First-principles data

Ru (space group P63/mmc), free-standing 0.43 nm thick (0001) film, 2 atomic layers, 300 K, current along [1-100]
functional: PBEsol on rescaled r2SCAN geometries
remark: not checked against measurements
ballistic conductance divided by width (Gb/W): 8.74 G₀/nm
G_ballistic/A: 1.60 ×10¹⁵ S/m²
ratio of ballistic conductance per cross-sectional area to that of the bulk: 1.13
σ/σ_bulk (same constant τ): 0.805

gaseous CaS, name: calcium monosulfide
functional: ωB97M-V without VV10//ωB97X-D3(BJ)
μ: 11.17 D